First-principles data

Rh self-diffusion along the Σ3 (111)[1-10] symmetric tilt grain boundary in fcc Rh by r2SCAN meta-GGA (remark: this method missed its lab check) => v_Rh migration energy, [1-10] direction 1.65 eV, v_Rh migration energy, [11-2] direction 1.65 eV, E_m of the Rh self-interstitial along [1-10] 0.37 eV, E_m of the Rh self-interstitial along [11-2] 0.37 eV